First-principles data

formula & system & theory & remark & result \\
\hline
gaseous MoBr2(CO) & name: dibromo(carbonyl)molybdenum & B2GP-PLYP-D3(BJ)//ωB97X-D3(BJ) & the singlet is spin-contaminated, so the true gap may differ much & ΔE$_{elec}$(singlet − quintet) 0.20 eV \\
gaseous W(NO)⁺ & quintet, cation of: nitrosyltungsten & r²SCAN-D4//ωB97X-D3(BJ) & the singlet is spin-contaminated, so the true gap may differ much; a ground state's spin is unsure & ΔE$_{elec}$(singlet − quintet) 0.31 eV \\
gaseous Ru(Me-amd)⁻ & quintet, anion of: (N,N'-dimethylacetamidinato)ruthenium & r²SCAN-D4//ωB97X-D3(BJ) & the singlet is spin-contaminated, so the true gap may differ much & ΔE$_{elec}$(singlet − quintet) 0.28 eV \\
gaseous FeF(CO)4⁺ & quintet, cation of: tetracarbonylfluoroiron & ωB97M-V//ωB97X-D3(BJ) & a ground state's spin is unsure & ΔE$_{elec}$(singlet − quintet) 0.22 eV; electronic energy difference (triplet minus quintet) 0.38 eV \\